RPBE predicts that Co diffusion along the Σ19 (331)[1-10] symmetric tilt grain boundary in fcc Cu (remark: the same calculation in r2SCAN missed its lab check) has a segregation energy from the energetically most favorable site in bulk copper (negative if exothermic) of 0.00 eV.